formula; case; theory; result
gaseous GeCl3(NMe2); name: trichloro(dimethylamino)germane; ωB97X-D3(BJ); "min. Ge-Cl distance (centre to ligand) 2.119 Å; center-to-ligand d_max(Ge–Cl) 2.137 Å; distance between the germanium and nitrogen atoms 1.799 Å; smallest ∠(Cl–Ge–Cl) 107 °; ∠(Cl–Ge–Cl)_max 109 °; narrowest Cl–Ge–N angle 110 °"
gaseous GeCl2(OMe2); -; PBE0-D3(BJ); "smallest Ge-Cl interatomic distance, central atom to ligand 2.221 Å; longest Ge–Cl distance from central atom to ligand 2.237 Å; Ge-O bond length (central atom to ligand) 2.210 Å; central Ge atomic charge from intrinsic atomic orbitals 0.58 e; QTAIM charge on the central Ge 1.17 e"
gaseous GeCl3(acac); acac: acetylacetonato; PBE0-D3(BJ); "smallest Ge-Cl interatomic distance, central atom to ligand 2.139 Å; longest Ge–Cl distance from central atom to ligand 2.186 Å; smallest Ge-O interatomic distance, central atom to ligand 1.850 Å; longest Ge–O distance from central atom to ligand 2.009 Å; central Ge atomic charge from intrinsic atomic orbitals 1.21 e; QTAIM charge on the central Ge 2.19 e"
gaseous GeCl3(SMe)⁻; doublet, anion of: trichloro(methanethiolato)germane; ωB97X-D3(BJ); "min. Ge-Cl distance (centre to ligand) 2.233 Å; center-to-ligand d_max(Ge–Cl) 2.383 Å; distance between the germanium and sulfur atoms 2.245 Å; smallest ∠(Cl–Ge–Cl) 99 °; ∠(Cl–Ge–Cl)_max 151 °; narrowest Cl–Ge–S angle 95 °"